Computed values

HISS predicts that V_Sb⁰ in Sc₂SbTe (#166) (28-atom cell) has a DOS near EF (about ±0.4 eV) of 0.449 states/eV per atom.
DFT-HSE06 predicts that Li_Cu in Sr₂Cu₂Zn (#12) (1 in 14) has a DOS near EF (about ±0.4 eV) of 0.473 states/eV per atom.